First-principles data

compound & space group & case & theory & boron-11 quadrupole coupling constant (QCC) [MHz] & η & integrated spin magnetization in the atom's Voronoi volume [electrons] & atomic s spin population ρ_s (PAW sphere) [electrons] & spin-up minus spin-down p occupation in the atom's PAW sphere [electrons] \\
\hline
BN & F-43m & C on B's site next to interstitial H, charge +1, spin 1/2, about C3v symmetry, nucleus: B with 4 N at 1.53 to 1.57 Å, 3.0 Å from the atom with the most spin, mean of 3 alike & HSE & -0.36 & 0.20 & -0.001 & -0.001 & -0.004 \\